Simulation summary

Compound; System; Theory; Remark; Result
gaseous SiCl4(OH2); -; PBE0-D3(BJ); -; "μ 1.46 D; highest occupied molecular orbital eigenvalue, ε_HOMO -9.06 eV; computed H-L gap 8.15 eV; zero-point energy (ZPE) 78.3 kJ mol⁻¹; entropy at 298 K and standard pressure 444 J/(mol K); harmonic wavenumber of the strongest infrared band 611 cm^-1"
gaseous RuF4; -; ωB97X-D3(BJ); -; molecular dipole moment 0.00 D
gaseous CoH(OB(OSiH3)2)Cp(CO); -; ωB97X-D3(BJ); -; molecular dipole moment 5.55 D
pair of neutral V and Y atoms in vacuum; most stable electronic state found, plus sign indicates excess positive charge on the Y side; scalar-relativistic r2SCAN; -; "dipole moment with the atoms 1.2 Å apart 0.04 D; dipole moment with the atoms 1.3 Å apart 0.02 D; dipole moment with the atoms 1.4 Å apart 0.14 D; dipole moment with the atoms 1.5 Å apart 0.41 D; dipole moment with the atoms 1.6 Å apart 0.80 D; dipole moment with the atoms 1.8 Å apart 2.20 D"
pair of neutral Ar and Fe atoms in vacuum; most stable electronic state found, plus sign indicates excess positive charge on the Fe side; scalar-relativistic r2SCAN; -; "dipole moment with the atoms 0.5 Å apart -1.84 D; dipole moment with the atoms 0.6 Å apart 3.21 D; dipole moment with the atoms 0.7 Å apart 4.06 D; dipole moment with the atoms 0.8 Å apart 3.05 D; dipole moment with the atoms 0.9 Å apart 2.17 D; dipole moment with the atoms 1 Å apart 0.93 D"
gaseous In2(dmae)2(Me)4; from the crystal with space group Pccn, 4 formula units per primitive cell; rev-vdW-DF2; -; "molecular dipole moment 0.84 D; average In–O bond length 2.228 Å; average In–C bond length 2.176 Å; average In–N bond length 2.609 Å"
gaseous C8H22Cl2Ge3N2 (SMILES [CH3][Ge]([CH3])([CH3])[N]1CC[N]([Ge]([CH3])([CH3])[CH3])[Ge]1([Cl])[Cl]); from the crystal with space group Pbcn, 4 formula units per primitive cell, hypothetical packing copied from the Si analogue; rev-vdW-DF2; -; "molecular dipole moment 2.87 D; average Ge–Cl bond length 2.180 Å; average Ge–N bond length 1.849 Å; average Ge–C bond length 1.957 Å"
pair of neutral Co and Hg atoms in vacuum; most stable electronic state found, plus sign indicates excess positive charge on the Hg side; scalar-relativistic r2SCAN; -; dipole moment with the atoms 2.4 Å apart 0.25 D
gaseous RhCl2; -; PBE0-D3(BJ); -; "μ 0.00 D; highest occupied molecular orbital eigenvalue, ε_HOMO -8.35 eV; computed H-L gap 3.57 eV; zero-point energy (ZPE) 5.5 kJ mol⁻¹; entropy at 298 K and standard pressure 294 J/(mol K); harmonic wavenumber of the strongest infrared band 434 cm^-1"
gaseous ZnEt2(NMe3); -; PBE0-D3(BJ); -; "μ 3.57 D; highest occupied molecular orbital eigenvalue, ε_HOMO -5.94 eV; computed H-L gap 5.56 eV; zero-point energy (ZPE) 658.3 kJ mol⁻¹; entropy at 298 K and standard pressure 504 J/(mol K); harmonic wavenumber of the strongest infrared band 2986 cm^-1"
gaseous Nb(OEt)2; name: diethoxoniobium; ωB97M-V without VV10//ωB97X-D3(BJ); -; molecular dipole moment 0.24 D
gaseous ReF3; name: rhenium trifluoride; ωB97M-V without VV10//ωB97X-D3(BJ); -; molecular dipole moment 0.00 D
gaseous SnCl3(O2CH); name: trichloro(formato)tin; ωB97M-V without VV10//ωB97X-D3(BJ); -; molecular dipole moment 2.74 D
pair of neutral K and Ir atoms in vacuum; most stable electronic state found, plus sign indicates excess positive charge on the Ir side; scalar-relativistic r2SCAN; -; "dipole moment with the atoms 0.7 Å apart -0.63 D; dipole moment with the atoms 0.8 Å apart -0.71 D; dipole moment with the atoms 0.9 Å apart 0.47 D; dipole moment with the atoms 1 Å apart 1.21 D; dipole moment with the atoms 1.1 Å apart 1.35 D; dipole moment with the atoms 1.2 Å apart 1.08 D"
gaseous MoHF2; name: difluorohydridomolybdenum; ωB97M-V without VV10//ωB97X-D3(BJ); -; molecular dipole moment 0.54 D
gaseous Ge(NMe2)3; -; PBE0-D3(BJ); -; "μ 0.06 D; highest occupied molecular orbital eigenvalue, ε_HOMO -4.84 eV; computed H-L gap 2.62 eV; zero-point energy (ZPE) 644.9 kJ mol⁻¹; entropy at 298 K and standard pressure 507 J/(mol K); harmonic wavenumber of the strongest infrared band 2970 cm^-1"
gaseous Ni(iPrCp)2; -; PBE0-D3(BJ); -; "μ 0.41 D; highest occupied molecular orbital eigenvalue, ε_HOMO -5.04 eV; computed H-L gap 4.19 eV; zero-point energy (ZPE) 883.0 kJ mol⁻¹; entropy at 298 K and standard pressure 573 J/(mol K); harmonic wavenumber of the strongest infrared band 3043 cm^-1"
pair of neutral He and Kr atoms in vacuum; most stable electronic state found, plus sign indicates excess positive charge on the Kr side; scalar-relativistic r2SCAN; -; "dipole moment with the atoms 2.2 Å apart -0.25 D; dipole moment with the atoms 2.4 Å apart -0.16 D; dipole moment with the atoms 2.6 Å apart -0.10 D; dipole moment with the atoms 2.8 Å apart -0.06 D; dipole moment with the atoms 3 Å apart -0.04 D"
gaseous Rh(hfac)(CO)2; hfac: hexafluoroacetylacetonato; PBE0-D3(BJ); -; "μ 0.53 D; highest occupied molecular orbital eigenvalue, ε_HOMO -7.58 eV; computed H-L gap 4.64 eV; zero-point energy (ZPE) 224.3 kJ mol⁻¹; entropy at 298 K and standard pressure 555 J/(mol K); harmonic wavenumber of the strongest infrared band 2137 cm^-1"
gaseous VBr2; name: vanadium dibromide; ωB97M-V without VV10//ωB97X-D3(BJ); -; molecular dipole moment 0.00 D
pair of neutral Na and Ni atoms in vacuum; most stable electronic state found, plus sign indicates excess positive charge on the Ni side; scalar-relativistic r2SCAN; -; "dipole moment with the atoms 1 Å apart -0.56 D; dipole moment with the atoms 1.1 Å apart -2.37 D; dipole moment with the atoms 1.2 Å apart -3.28 D; dipole moment with the atoms 1.3 Å apart -3.60 D; dipole moment with the atoms 1.4 Å apart -3.68 D; dipole moment with the atoms 1.5 Å apart -3.72 D"
gaseous SiMe2F(NHSiMe3); name: fluorodimethyl(trimethylsilylamino)silane; ωB97M-V without VV10//ωB97X-D3(BJ); -; molecular dipole moment 1.75 D
pair of neutral H and Cr atoms in vacuum; most stable electronic state found, plus sign indicates excess positive charge on the Cr side; scalar-relativistic r2SCAN; -; "dipole moment with the atoms 0.25 Å apart 0.25 D; dipole moment with the atoms 0.3 Å apart 0.32 D; dipole moment with the atoms 0.35 Å apart 0.43 D; dipole moment with the atoms 0.4 Å apart 0.55 D; dipole moment with the atoms 0.45 Å apart 0.67 D; dipole moment with the atoms 0.5 Å apart 0.76 D"
gaseous Mo(OSi(OSiH3)3)ClF4; -; ωB97X-D3(BJ); -; molecular dipole moment 3.52 D
pair of neutral Na and Ta atoms in vacuum; most stable electronic state found, plus sign indicates excess positive charge on the Ta side; scalar-relativistic r2SCAN; -; "dipole moment with the atoms 0.25 Å apart -0.15 D; dipole moment with the atoms 0.3 Å apart 0.54 D; dipole moment with the atoms 0.35 Å apart 0.00 D; dipole moment with the atoms 0.4 Å apart -0.39 D; dipole moment with the atoms 0.45 Å apart -0.97 D; dipole moment with the atoms 0.5 Å apart -1.96 D"
gaseous triplet CuH(OH)Cl; -; ωB97X-D3(BJ); "a species has a lower, rearranged form; a species is a high-lying triplet, not what would really form"; molecular dipole moment 2.56 D
pair of neutral P and Zn atoms in vacuum; most stable electronic state found, plus sign indicates excess positive charge on the Zn side; scalar-relativistic r2SCAN; -; "dipole moment with the atoms 1.1 Å apart 0.71 D; dipole moment with the atoms 1.2 Å apart 1.10 D; dipole moment with the atoms 1.3 Å apart 1.49 D; dipole moment with the atoms 1.4 Å apart 1.88 D; dipole moment with the atoms 1.5 Å apart 2.24 D; dipole moment with the atoms 1.6 Å apart 2.56 D"
gaseous GaCl(NEt2); name: chloro(diethylamido)gallium; ωB97M-V without VV10//ωB97X-D3(BJ); -; molecular dipole moment 3.05 D
gaseous VHCl3; -; PBE0-D3(BJ); -; "μ 0.69 D; highest occupied molecular orbital eigenvalue, ε_HOMO -8.00 eV; computed H-L gap 3.69 eV; zero-point energy (ZPE) 27.1 kJ mol⁻¹; entropy at 298 K and standard pressure 352 J/(mol K); harmonic wavenumber of the strongest infrared band 506 cm^-1"
gaseous TeMe(SH); name: methyl(sulfanyl)tellurium; ωB97M-V without VV10//ωB97X-D3(BJ); -; molecular dipole moment 1.63 D
pair of neutral Te and Pt atoms in vacuum; most stable electronic state found, plus sign indicates excess positive charge on the Pt side; scalar-relativistic r2SCAN; -; "dipole moment with the atoms 0.9 Å apart -3.30 D; dipole moment with the atoms 1 Å apart -2.00 D; dipole moment with the atoms 1.1 Å apart -0.61 D; dipole moment with the atoms 1.2 Å apart -1.35 D; dipole moment with the atoms 1.3 Å apart -0.88 D; dipole moment with the atoms 1.4 Å apart -0.27 D"
pair of neutral Ne and Lu atoms in vacuum; most stable electronic state found, plus sign indicates excess positive charge on the Lu side; scalar-relativistic r2SCAN; -; dipole moment with the atoms 3.25 Å apart -0.39 D